crystal; case; functional; remark; quadrupole coupling C_Q of ⁷¹Ga [MHz]; field-gradient asymmetry η
a-InGaZnO (In:Ga:Zn = 1:4:1); "Ga atom (with a share of the trapped electrons; neighbours O at 1.90, 1.91 and 1.97 Å; nearest metal In at 2.93 Å; 3.04 Å from the defect) at interstitial H (charge -1; as a hydroxyl; nearest metals Ga at 2.4 Å, In at 2.7 Å, Ga at 3.0 Å, Ga at 3.3 Å and Ga at 3.4 Å)"; LAK on r2SCAN geometries; "such values missed their lab check; a learned potential made the glass; metals trap two of the electrons, and in HSE06 such forms are almost never as stable as charge +1; includes a lasting rearrangement of the glass"; 15.7; 0.46